Formula, Symmetry, Case, Theory, Remark, Result, expt.
InGaZnO4, No. 160, -, mBJ, -, mean electron mass 0.33 m_e, InGaZnO4 (amorphous): electron mass = 0.34 m_e
Ca8Sn3GeP8, P1, -, DFT-PBEsol, -, energy of formation -0.84 eV/atom, -
Ti8Ru3Ag, No. 123, -, HSE12s, -, calculated band gap 0.00 eV, -
Co5Pd4Ni, No. 156, -, PET-OMat-S (machine-learned potential), -, energy of formation 0.08 eV/atom, -
Zn7HgSe7Te, No. 156, -, PET-OMat-S (machine-learned potential), -, elastic constant C44 20.25 GPa; Poisson's ratio (Hill average) 0.302; longitudinal speed of sound in a polycrystal 3.850 km/s; transverse speed of sound in a polycrystal 2.049 km/s; elastic Debye temperature 232.5 K, -
TiMoSe2Te2, C2/m, -, r2SCAN+D3(BJ), -, volume 23.7 Å³/atom, -
SnMg2F6, No. 189, -, DFT (LDA), -, calculated band gap 3.93 eV, -
FePd3Ni2, No. 65, -, DFT-r2SCAN, -, density 10.37 g/cm³; mean distance to the nearest neighbour 2.617 Å; lattice constant a 3.820 Å; lattice constant b 11.40 Å; lattice constant c 3.620 Å; mean distance from the Pd site to its 12 nearest neighbours 2.650 Å, -
Cs2IrF6, No. 225, -, DFT (LDA), -, density of states within about 0.2 eV of the Fermi level 0.939 states/eV per atom; spin polarisation near the Fermi level -92.08 %; largest spin moment on one atom 0.593 μB, -
Ba2Pd2Al, No. 43, with the lattice vectors of Sr2Pd2Al, DFT-PBEsol, -, mean distance to the nearest neighbour 2.786 Å; mean distance from the Ba site to its 15 nearest neighbours 3.490 Å, -
Sn4Si9C, No. 8, uniaxial [001] strain of +1.6%, AM05, -, volume 21.6 Å³/atom, -
NbW6Mo, No. 123, -, DFT-PBEsol, -, lattice constant a 4.469 Å; lattice constant c 6.338 Å; density 16.95 g/cm³; mean distance to the nearest neighbour 2.736 Å, -
Fe3Pt2Ni3, No. 115, -, WC, -, density of states within about 0.2 eV of the Fermi level 0.966 states/eV per atom; spin polarisation near the Fermi level -58.91 %; largest spin moment on one atom 2.823 μB, -
LaZn4Ga2, No. 65, pressure: 5 GPa, DFT-HSE06, -, bulk modulus 95 GPa, -
C6H14Cl4CoAs2, No. 14, -, HSE06+D3, -, net moment 0.11 μB/atom, -
Zr5SSe5Te4, No. 156, -, HSE06+D3(BJ), doubtful: it includes the strain energy of another functional's geometry, energy of formation -1.35 eV/atom, -